We ran GGA-PBEsol on P_Sb (site 3 of 4) in ordered In₀.₆Al₀.₄As₀.₂Sb₀.₈ (C2, #5) (1 out of 12) and found that its ΔE_sub is -0.50 eV.
When In_Si in Ga₃Sc₄Si (Pmm2, #25) (1 out of 4) is calculated with r2SCAN+SOC (remark: doubtful: it includes the strain energy of another functional's geometry), the ΔE_sub is 1.13 eV.
We ran HSE on Li_Mg (next to 8 Mg and 6 Zn) in Mg₄Zn₃ (R3̄, #148) (1 out of 16) and found that its ΔE_sub is -0.46 eV.
We ran GGA-PBEsol on Pt substituting for Co in ThCr2Si2-type LaCo2Si2 (I4/mmm) (1 in 10) and found that its ΔE_sub is -0.67 eV.
We ran HSE on Sb substituting for Au in Au (Im-3m) (1 in 32) (remark: doubtful: it includes the strain energy of another functional's geometry) and found that its ΔE_sub is 0.33 eV.
We ran PET-MAD-S 1.6 (machine-learned potential) on Cl_Te (next to 6 Bi) in Bi₂GeSnTe₅ (R3m, #160) (1 out of 20) (remark: doubtful: it includes the strain energy of another functional's geometry) and found that its ΔE_sub is -0.55 eV.
We ran r2SCAN+rVV10 on Ni_Pt in LaLiPtSn (F4̄3m, #216) (1 out of 8) and found that its ΔE_sub is 1.42 eV.
When Te_Sb (next to 3 Al and 1 Ga) in ordered Ga₀.₃₇₅Al₀.₆₂₅As₀.₇₅Sb₀.₂₅ (Cm, #8) (1 out of 6) is calculated with GAM (remark: doubtful: it includes the strain energy of another functional's geometry), the ΔE_sub is 0.14 eV.
When Mo_Zr in Se₃Zr (P2₁/m, #11) (1 out of 12) is calculated with rVV10, the ΔE_sub is 3.35 eV.
When Fe_Rh in Hf₃In₃Rh₂ (P6̄2m, #189) (1 out of 6) is calculated with GAM (remark: doubtful), the ΔE_sub is 1.65 eV.
When F_O (site 7 of 8) in CaLa₃O₁₂Ti₄ (Pm, #6) (1 out of 24) is calculated with GGA-PBEsol, the ΔE_sub is 1.08 eV.
When Ca_Rb in CdCl₆Rb₂Sn (R3̄, #148) (1 out of 8) is calculated with PBEsol+D3(BJ) (remark: doubtful: it includes the strain energy of another functional's geometry), the ΔE_sub is -0.07 eV.